DFT results

PBEsol+D3(BJ) run on In5Ga3Te2Se4S2 (Pm) (remark: doubtful: it includes the strain energy of another functional's geometry) finished: E_mix (ref. Ga₄TeSe₂S and In₄TeSe₂S, both P2/m) = 8.665 meV per atom
rev-vdW-DF2 run on In₃GaTeSe₂S (No. 10) finished: E_mix (ref. Ga₄TeSe₂S and In₄TeSe₂S, both P2/m) = 25.11 meV per atom